{"compound": "CdZn5O6", "space_group": "P3m1", "method": "PBE", "remark": "doubtful: the gap is so narrow that the bands may be inverted", "orientationally averaged effective hole mass (harmonic average) [m_0]": 0.303}